crystal, space group, functional, remark, ΔE_mix vs. P3̄m1 CdAt₂ and P3̄m1 ZnAt₂ [meV/atom]
At4 Cd1 Zn1, P2/m, SOGGA11, doubtful: it includes the strain energy of another functional's geometry, 8.764